Computed values

| Crystal | Space group | Theory | Volume [Å3/atom] |
|---|---|---|---|
| CoAlSb₂Se₆ | Pmn2₁, orthorhombic | r2SCAN+rVV10 | 23 |
| MgAl2Se4 | R-3m | r2SCAN+rVV10 | 24 |